| Crystal | Symmetry | System | Functional | Result |
|---|---|---|---|---|
| HfTaNi4Si4 | Cmmm | at 15 GPa | r2SCAN+rVV10 | theoretical energy band gap 0.00 eV |
| trigonal Ga3PSb2 | P3m1 | at a pressure of 0.5 GPa | HSE | density of states within about 0.2 eV of the Fermi energy 0.018 states/eV per atom |
| hexagonal Sc3PtGa2Al3 | P-62m | - | WC | density of states within about 0.2 eV of the Fermi energy 0.267 states/eV per atom |
| TaZrVN3 | P3 | - | MS2 | density of states within about 0.4 eV of the Fermi energy 0.335 states/eV per atom |